Computed values

PBEsol ΔSCF on r²SCAN+rVV10 geometries run on bare (0001)-oriented ruthenium surface, surface Ru atom (bonded to 9 Ru, and to O of the adsorbate; level with the adsorbate-free surface's top heavy atom) beside intact adsorbed butanal, coverage 0.99 per nm² (remark: its lab check passed, but had no case like this) finished: Ru 3d5/2 XPS peak position on a Fermi-referenced binding-energy scale calibrated with one measured line = 279.85 eV, ruthenium 3d5/2 core-electron binding energy shift (ΔCEBE) from the same level in the substrate = -0.14 eV
r²SCAN ΔSCF on r²SCAN+rVV10 geometries run on clean RuAl(110) slab, surface Ru atom (bonded to H, 6 Al and 4 Ru, and to Si of the adsorbate; 0.1 Å above the adsorbate-free surface's top heavy atom; one of 2 alike) beside reacted trisilylamine (split into H4NSi3 (on Al and Ru) and 5 × H (on Ru)), coverage 1.00 per nm² (remark: its lab check passed, but had no case like this; its calibration, in a metal, may not carry over; other products may be lower) finished: Ru 3d5/2 XPS peak position on a Fermi-referenced binding-energy scale calibrated with one measured line = 278.91 eV